Simulation summary

Rb2N2O3Se2S (space group Pm) (-0.8% biaxial strain in the (001) plane) was studied in MACE-MPA-0+D3(BJ) (machine-learned potential), where its strain energy equals 0.254 meV per atom and its average in-plane normal stress (+ tensile, − compressive) equals -0.218 GPa.
Within DFT-PBEsol, LaYScBiO6 (space group Pm) is found to have a ρ of 6.351 g cm⁻³, a ⟨dNN⟩ of 2.134 Å, a lattice parameter along the a axis of 5.283 Å, a cell length b of 3.571 Å, a lattice parameter c of 8.032 Å and a conventional unit cell angle β of 94.56 deg.
GeSiN2O (space group P21) (+2% biaxial strain in the (100) plane, other dimensions held) was studied in DFT-PBE, where its ⟨dNN⟩ equals 1.717 Å, its d_min(O–first shell) equals 1.646 Å and its longest O bond length in the first coordination shell equals 1.787 Å.
Hf3Ta2S6Se4 (space group P3m1) (+1.2% (0001) biaxial strain) was studied in PBE+D3(BJ), where its computed band gap equals 0.0 eV.